## V6WGe [Pm-3]
DFT (r2SCAN) results
unit cell dimension a: 4.787 Å
volumetric mass density: 8.511 g/cc
mean nearest-neighbor separation: 2.442 Å

## tetragonal Ca3Ga2O6 [I4/mmm, no. 139], at 3 GPa
DFT (r2SCAN) results
unit cell dimension a: 3.743 Å
length of lattice vector c: 18.80 Å
volumetric mass density: 4.484 g/cc
mean nearest-neighbor separation: 1.989 Å
shortest Ga nearest-neighbour distance: 1.848 Å
longest Ga bond length in the first coordination shell: 1.911 Å

## trigonal Zr3S4Te2 [P-3m1, no. 164], at 3 GPa
r2SCAN+rVV10 results
unit cell dimension a: 3.714 Å
length of lattice vector c: 17.81 Å
volumetric mass density: 5.130 g/cc
mean nearest-neighbor separation: 2.620 Å
shortest Te nearest-neighbour distance: 2.883 Å
longest Te bond length in the first coordination shell: 2.883 Å

## rhombohedral MgZnPt2O6 [R3, no. 146]
DFT (r2SCAN) results
unit cell dimension a: 5.183 Å
length of lattice vector c: 13.61 Å
volumetric mass density: 9.062 g/cc
mean nearest-neighbor separation: 1.998 Å

## orthorhombic K3H2F [Immm, no. 71], at 3 GPa
DFT (r2SCAN) results
unit cell dimension a: 3.751 Å
b lattice parameter: 5.294 Å
length of lattice vector c: 11.27 Å
volumetric mass density: 2.053 g/cc
mean nearest-neighbor separation: 2.629 Å
shortest K nearest-neighbour distance: 2.610 Å

## Hg3Zn5S5Se3 [P3m1]
DFT (r2SCAN) results
unit cell dimension a: 3.989 Å
length of lattice vector c: 26.69 Å
volumetric mass density: 5.985 g/cc
mean nearest-neighbor separation: 2.415 Å

## orthorhombic SrO2 [Cmcm, no. 63], uniaxial strain ε = -2% along [100]
DFT (r2SCAN) results
unit cell dimension a: 5.046 Å
b lattice parameter: 8.390 Å
length of lattice vector c: 4.895 Å
volumetric mass density: 3.833 g/cc
mean nearest-neighbor separation: 1.833 Å
shortest O nearest-neighbour distance: 1.497 Å
expt.: unstrained SrO2 (I4/mmm): density = 4.78 g/cm³

## monoclinic YCuSnSe2S [Cc, no. 9], under biaxial strain of +2.4% in the (100) plane
DFT (r2SCAN) results
unit cell dimension a: 4.056 Å
b lattice parameter: 13.51 Å
length of lattice vector c: 10.89 Å
volumetric mass density: 5.136 g/cc
mean nearest-neighbor separation: 2.496 Å
shortest Cu nearest-neighbour distance: 2.318 Å